We ran DFT (PBEsol) on hexagonal VYN2 (space group P63/mmc, No. 194) and found that its bulk modulus B is 236 GPa.
We ran DFT (PBEsol) on trigonal AlInScN3 (space group P3m1, No. 156) and found that its bulk modulus B is 213 GPa.